{"compound": "VMn₅Ga₄ intermetallic", "space_group": "P4/mmm", "system": "(110)-oriented surface, t_film = 8.0 Å", "method": "LDA", "remark": "doubtful: it includes the strain energy of another functional's geometry", "surface energy [J/m2]": 2.17}
{"compound": "CrAl₅ intermetallic", "space_group": "C2/c", "system": "substitutional manganese on the chromium site, 1 out of 6", "method": "r2SCAN", "density of states within about 0.4 eV of the Fermi energy [states/eV per atom]": 0.349, "spin polarisation of the electronic states near the Fermi level [%]": 9.24, "net spin magnetisation per cell [Bohr magnetons]": 5.379, "largest atomic spin magnetic moment [Bohr magnetons]": 2.145}
{"compound": "Mo₃Co₂PtAl₂ intermetallic", "space_group": "Pm", "system": "neutral aluminum monovacancy (12-fold site), 32-site supercell, all Δμ = 0 relative to the elemental phases", "method": "PBEsol", "defect formation energy [eV]": 2.83}
{"compound": "CaP₂O₄H₄", "space_group": "C2/c", "system": "neutral hydrogen monovacancy (site 1 of 2), supercell of 66 atoms", "method": "HSE06+D3(BJ)", "remark": "doubtful", "calculated largest gap near E_F [eV]": 2.963}
{"compound": "La4AgAu3", "space_group": "Pm", "method": "SevenNet-l3i5 (machine-learned potential)", "E_f [eV per atom]": -0.69}
{"compound": "Mg4HgPbSe4Te2", "space_group": "Cm", "method": "r2SCAN", "E_f [eV per atom]": -0.99}
{"compound": "B20 CrGe", "space_group": "P213", "system": "(001) surface, 9.4 Å film", "method": "PBEsol", "remark": "doubtful", "density of states within about 0.2 eV of the Fermi energy [states/eV per atom]": 0.782, "spin polarisation of the electronic states near the Fermi level [%]": 10.87, "largest atomic spin magnetic moment [Bohr magnetons]": 1.501}
{"compound": "PtSeTe", "space_group": "P2₁/m", "system": "neutral platinum monovacancy, supercell of 24 atoms", "method": "PBEsol", "density of states within about 0.4 eV of the Fermi energy [states/eV per atom]": 0.373}